| Compound | Case | Method | Remark | Result |
|---|---|---|---|---|
| first transition state in the aqueous cleavage of the Si-N bond of Si(OH)3-NHSiH3 (a cluster model of silicon nitride) by HF with acetic acid | 3 further explicit waters, etchant at 1 mol/L, its parts already together, associative path; at this point: Si-F forms | B3LYP-D4/C-PCM | - | internuclear distance of the scissile Si–N bond to the leaving group 1.837 Å; magnitude of the imaginary vibrational frequency 70 1/cm; length of the forming Si–F bond 2.525 Å; angle of the bond being formed to the leaving-group bond 173 degrees |
| disordered RuO2 layer on Ru(0001), with 3.8 OH per nm² (a model of ruthenium's native oxide) | full inhibitor layer of bis(dimethylamino)dimethylsilane (bound by SiMe2(NMe2)2 + H* → SiC4H12N* + C2H7N), in-plane cell area 1.57 nm², areal density of 1.9 molecules/nm² | RPBE//r2SCAN+rVV10 | r2SCAN+rVV10 missed its lab check on layers' densities and losses; its electronic state is in doubt; one patch of a glass that a learned potential made | mean energy of reaction per molecule 0.05 eV; ΔEr of re-attaching the weakest-held molecule 0.20 eV |
| anatase TiO2 co-doped with 2 La substituting for Ti and 2 interstitial Li per 8 formula units | lowest-energy config. found, stress = 0, SG P-1, ideal anatase axes, a ≤ b | DFT (LDA) | the same calculation in PBEsol on the r2SCAN+rVV10 structure missed its lab check; the anatase cell is partly reconstructed | ε∞ along a 6.04; ion-clamped dielectric constant along b 5.53; cc component of the high-frequency dielectric tensor ε∞ 5.42 |
| reactant complex of the gas-phase ligand exchange SiH(N(CH3)2)3 + AlH3 → SiH2(N(CH3)2)2 + AlH2(N(CH3)2) | spin multiplicity 1 | ωB97X-D3(BJ) | - | entropy minus the summed entropies of the isolated reactants, all at 1 bar and 298 K -168.3 J/(mol K); overall charge on the first reactant's atoms by Hirshfeld (stockholder) partitioning 0.32 e |
| intermediate in the aqueous cleavage of the In-O bond of In(OH)2(H2O)-OSn(OH)3 (a cluster model of an oxide of In, Ga, Zn or Sn, such as IGZO or ITO) by HF with H3O⁺ | 3 further explicit waters, etchant at 1 mol/L, its parts already together, a path on which the metal first binds the new group; at this point: with the bond whole and a new group other than water on the metal | ωB97M-V/SMD//B3LYP-D4 | - | Wiberg bond order between the central In and the leaving O 0.38; IAO net charge q(In) of the central atom 1.66 e; leaving O atom charge (IAO) -0.87 e; WBI of the newly formed In–F bond 0.47 |
| amorphous Ga-Zn oxide (Ga:Zn = 1:5) | O atom (bonded to 1 Ga and 2 Zn; 3.84 Å from the defect) at an O vacancy (charge +2; the missing O was bonded to 4 Zn; nearest metals Zn at 2.3 Å, Zn at 2.7 Å, Zn at 2.8 Å, Zn at 3.4 Å and Zn at 3.7 Å) | DFT (r2SCAN) | not checked against measurements; a learned potential made the glass; without the cell's charged background, about 0.2 eV higher per unit of positive charge; with the core hole its sign may differ | initial-state O 1s core-level shift (CLS) from the mean O binding energy in the defect-free film -0.06 eV; O 1s binding energy shift in the initial-state approximation, relative to the same atom without the defect 0.30 eV |
| Cu on Ta's site in amorphous TaN | mean over sites | RPBE on r2SCAN geometries | not checked against measurements; a learned potential made the glass; some hops differ from the host atom's; only 1 site gave a value; sites were chosen for an easy hop of the host's atom | binding energy of the solute–V_Ta pair at neighbouring sites (positive = bound) 0.12 eV |
| baddeleyite (ZrO2) | C_O center, charge +3, spin 1/2, on the O site with 3 Zr at a mean 2.09 Å, about C1 symmetry, nucleus: O with 1 C at 1.38 Å and 2 Zr at 2.21 to 2.23 Å, 1.38 Å from the atom with the most spin | hybrid DFT (HSE06) | - | ¹⁷O isotropic hyperfine coupling constant -11.5 MHz; electron–nuclear dipolar coupling constant T for ¹⁷O (A∥ = A_iso + 2T) -18.7 MHz; oxygen-17 quadrupole coupling constant (QCC) -7.22 MHz; EFG asymmetry parameter η 0.58; Voronoi spin population of the atom 0.107 electrons; atomic s spin population ρs (PAW sphere) 0.002 electrons |
| polar orthorhombic ZrO2 (space group 29) with a cation-site Ce fraction of 12.5% | (001) film with εxx = εyy = 0% in the film plane, one quasirandom Zr28Ce4O64 supercell, monodomain, index 1 for the long axis, index 3 for the polarization direction relative to fluorite | r2SCAN+rVV10 | not checked against measurements | elastic constant C11 348 GPa; elastic constant C22 376 GPa; elastic constant C33 368 GPa; elastic constant C23 132 GPa; elastic constant C13 116 GPa; elastic constant C12 142 GPa |
| Sb ad-cluster of 6 atoms on Ru(0001) | adsorption only, no surface reaction | r2SCAN+rVV10 | this method missed its lab check; a larger cell may hold a lower, longer shape | energy of the heaped or upright form less the flat-lying form 3.20 eV |
| amorphous InGaZnO4 | In atom (bonded to 6 O; 3.39 Å from the defect) at an O vacancy (charge +2; the missing O was bonded to 2 In, 1 Ga and 1 Zn; nearest metals Ga at 2.1 Å, In at 2.4 Å, Zn at 2.6 Å, In at 2.8 Å and Zn at 3.2 Å) | DFT (r2SCAN) | such values missed their lab check, which had only other elements; a learned potential made the glass; includes a lasting rearrangement of the glass | ¹¹⁵In NQCC (C_Q) 232 MHz; EFG asymmetry parameter η 0.37 |
| initially clean Ni(111) after adsorption of 14.4 Cl atoms per nm² | reaction 1/2 Cl2(g) → Cl(surface), periodic surface cell, 0.62 nm² in area | r2SCAN+rVV10 | this method missed its lab check; a rebuilt layer, which a real surface needn't reach; its electronic state is in doubt | mean differential reaction energy over the range from zero to this coverage -1.72 eV; mean ΔE_rxn from 9.6 nm⁻² up to this coverage -1.10 eV |
| 4H-SiC | Sb_Si center, 4H polytype, Si(h) site, q = +1, no phonon-carrier scattering, directionally averaged | HSE06 (partly with r2SCAN force constants) + T-matrix and Boltzmann transport | the same calculation in r2SCAN missed its lab check on dopants that give free carriers; the defect's scattering is probably a little low; from a small supercell, whose images affect the defect strongly | n_defect for a 10% reduction in κL at 300 K 1.3e+18 per cm³; n_defect for a 50% reduction in κL at 300 K 4.1e+19 per cm³ |
| AlN(0001) with 3/4 ML NH2 and 1/4 ML NH3 on the top-layer Al atoms | reaction N-H* + MoOF4 → N-MoOF3* + HF, in-plane cell area 1.00 nm², pressure of the gas 10 Pa | transition-state theory on HSE06-D3(BJ)//r2SCAN+rVV10 | r2SCAN+rVV10 missed its lab check on sticking probabilities; an unconfirmed saddle; includes a surface proton's move; other bonds change too; the polar slab has an unscreened field; the saddle may be that of another motion; with estimated vibrations | log10 of net reaction events per site per second at 150 °C, disregarding competing reactions 4.2; log10 of net reaction events per site per second at 250 °C, disregarding competing reactions 3.8; log10 of net reaction events per site per second at 350 °C, disregarding competing reactions 3.3; log10 of net reaction events per site per second at 450 °C, disregarding competing reactions 2.9 |
| GaN | Ta_Ga center, total magnetic moment 0 μB for q = +2 and 1 μB for q = +1 | DD-r2SCAN | - | (+1/+2) double donor level above the valence band 3.16 eV; (+1/+2) double donor level below the conduction band 0.53 eV |
| gaseous Zn(C2H5)F | - | ωB97X-D3(BJ) | - | electric dipole moment 2.90 D |